DFT results

surface reaction MoO((CH3)3CN)(ads) → Mo((CH3)3CN)(ads) + O(ads) on Mo(111); harmonic transition-state theory on r²SCAN+rVV10//rev-vdW-DF2 (remark: the same calculation in rev-vdW-DF2 missed its lab check on barriers); log10 of the forward rate constant in s⁻¹ (200 °C): -1.1; log10 of the forward rate constant in s⁻¹ (300 °C): 1.4; log10 of the forward rate constant in s⁻¹ (400 °C): 3.1; log10 of the backward rate constant in s⁻¹ (300 °C, per site at unit coverages): 7.3
hexagonal wurtzite AlN(0001) slab between the Si-terminated (001) surfaces of two NiSi2 electrodes shorted together, monodomain film of 8 cation layers, NiSi2 in the fluorite structure strained to match it, abrupt interfaces; r²SCAN+rVV10 (remark: not checked against measurements; an electrode reconstructed); out-of-plane zero-field polarization of the structure in the film's middle (counted from the layered hexagonal structure): 137.2 μC/cm²; electric displacement field in the film's middle: 139.0 μC/cm²; out-of-plane strain in the film's middle (relative to the bulk at the same in-plane lattice): 0.1 %
the reaction Al(CH3)3* → Al(CH3)2* + CH3* on Al/Ni-terminated NiAl(110) precovered with 8.5 CO per nm², 0.94 nm² cell; harmonic transition-state theory on RPBE//rev-vdW-DF2 (remark: it may split as it lands; the barrier may be far too high, as the top wasn't joined to the reactant; no saddle, as the path falls straight to the products; the reactant is unbound in this method, so this means little); log10 of the forward rate constant in s⁻¹ (200 °C): -4.5; log10 of the forward rate constant in s⁻¹ (300 °C): -1.9; log10 of the forward rate constant in s⁻¹ (400 °C): -0.2
perovskite SrHfO3, (111) film at +2% biaxial strain, space group P21/c, pseudocubic axes a ≤ b ≤ c; PBEsol on r²SCAN+rVV10 geometries (remark: this method missed its lab check); optical permittivity along a: 4.45; optical permittivity along b: 4.45; optical permittivity along c: 4.43